Calculated properties

O⁻ production by DEA to gas-phase IrOI2 with IrI2 as the neutral fragment by PBE0-D3(BJ)//ωB97X-D3(BJ) (remark: not checked against measurements) => thermochemical threshold E$_{th}$(0 K) 2.97 eV
dissociative (e,2e) reaction of gas-phase SiCl$_{2}$I$_{2}$ leading to neutral SiClI$_{2}$ and the Cl⁺ ion by ωB97M-V//ωB97X-D3(BJ) (remark: not checked against measurements) => thermochemical threshold E$_{th}$(0 K) 17.46 eV